Computed values

[r2SCAN meta-GGA] TiAl (#123), one He atom captured by the Ti monovacancy, He adjacent to 4 Ti and 8 Al (remark: not checked against measurements; run without spin, though r2SCAN would give the crystal moments): E_b of interstitial He to the vacancy (no ZPE, E_b > 0 for attraction) = 2.43 eV, interstitial He–vacancy binding energy including zero-point energy (positive = attractive) = 2.48 eV
[PBEsol on rescaled r2SCAN geometries] TiAlN2 (I41/amd), He trapped at a vacancy of Al, He next to 6 N and 4 Al, one Ti atom moved from its own site to a site of Al (remark: not checked against measurements; the lone vacancy reconstructs, with one Ti atom moved from its own site to a site of Al): E_b of interstitial He to the vacancy (no ZPE, E_b > 0 for attraction) = 3.90 eV, He–vacancy binding energy (relative to interstitial He, positive for attraction, with r2SCAN ZPE correction) = 3.96 eV